1. CuAlTeS (space group Cc): hybrid DFT (HSE06) calculated minimum direct energy gap 2.49 eV, calculated fundamental gap including spin–orbit effects 2.43 eV
2. rhombohedral Co2Fe2Ge (space group R-3m): DFT (r2SCAN) net magnetization 1.72 μB/atom
3. RbYSe2 (space group R-3m), (10-14) surface, slab: large: DFT (r2SCAN) r2SCAN-calculated oxygen adsorption energy ΔE_O 1.358 eV, adsorption energy of OOH calculated with the r²SCAN functional 4.07 eV, E_ads(O) − E_ads(OOH) (r²SCAN) -2.72 eV
4. monoclinic TiSc5N6 (space group C2/m), (131) surface: RPBE RPBE molecular adsorption energy of NH3 -0.37 eV
5. tetragonal Cr2V3 (space group I4/mmm), (001) surface: DFT (r2SCAN) E_surf 2.45 J/m²
6. triclinic ScPm15Se8O48 (space group P1): DFT (r2SCAN) formation energy from the elements -2.49 eV per atom
7. tetragonal AgPt4Fe3 (space group P4/mmm): DFT (r2SCAN) ρ 15.13 g/cc, decomposition energy (negative if stable) 14 meV/atom, cohesive energy 5.22 eV per atom, total density of states (TDOS) at EF 0.61 per eV per atom
8. monoclinic calcium metasilicate (space group C2/c): TASK calculated bandgap 7.41 eV
9. rhombohedral GaZn2Co4Ge (space group R-3m): DFT (r2SCAN) maximum local moment m_max 0.74 μ_B, magnetic polarization J 0.00 T, Fermi-level spin polarization magnitude 0.00 %, energy advantage of parallel spin alignment over the best alternative arrangement -14 meV per magnetic atom
10. orthorhombic Sc5Se3 (space group Pnma): DFT (r2SCAN) crystal elongation from the Wulff construction 1.26, flatness of the crystal's equilibrium form 1.05, Wulff area ratio A_{hkl}/A_total for the dominant form 44 %, average surface energy of the equilibrium crystal shape 0.782 J/m², formation energy of a 5 nm nanoparticle -1.118 eV per atom, degree of sphericity of the equilibrium crystal habit 0.92
11. tetragonal NiBi2O6 (space group P42/mnm), (100) surface: r2SCAN+U+rVV10 E_surf 1.36 J/m²
12. monoclinic Ni3TmAs2 (space group C2/m): r2SCAN+rVV10 (remark: 4f moments left out) net magnetization 0.00 μB/atom
13. jacobsite (manganese ferrite): hybrid DFT (HSE06) calculated minimum direct energy gap 1.64 eV, ρ 4.97 g/cc, decomposition energy (negative if stable) -37 meV/atom; vs experiment: density 5.1 g/cm³ (jacobsite)
14. Ca2MgZn (space group Fm-3m): DFT (r2SCAN) net magnetization 0.00 μB/atom
15. Y4SeS2 (space group R-3m), (10-14) surface: DFT (r2SCAN) work function φ 2.78 eV
16. tetragonal VTe4 (space group P4/mcc), interstitial Cu atom: r2SCAN+rVV10 binding energy (BE) of one additional Cu atom -0.46 eV, relaxation volume Ω_rel of an interstitial copper atom 15.1 Å^3, ΔM_tot of the cell on adding one Cu atom 0.00 μ_B